DFT results

[isotropic Eliashberg theory in PBEsol] Sr2GaAlSi2 in Pmm2: isotropic Migdal–Eliashberg critical temperature = 5.9 K
[isotropic Eliashberg theory in PBEsol] Ti2CN in P4/mmm: isotropic Migdal–Eliashberg critical temperature = 1.7 K
[isotropic Eliashberg theory in PBEsol] LiLuTl2 in P4/mmm: isotropic Migdal–Eliashberg critical temperature = 0.2 K
[isotropic Eliashberg theory in PBEsol] Ir2BeSi in Fm-3m: isotropic Migdal–Eliashberg critical temperature = 0.0 K
[isotropic Eliashberg theory in PBEsol] Nb3Bi2 in I4/mmm: isotropic Migdal–Eliashberg critical temperature = 1.0 K
[isotropic Eliashberg theory in PBEsol] YSc2S3 in P63/mmc: isotropic Migdal–Eliashberg critical temperature = 1.5 K
[isotropic Eliashberg theory in PBEsol] YCu3Ga2 in Cmmm: isotropic Migdal–Eliashberg critical temperature = 0.1 K
[isotropic Eliashberg theory in r2SCAN] LaPtSi3 in I4mm: isotropic Migdal–Eliashberg critical temperature = 0.3 K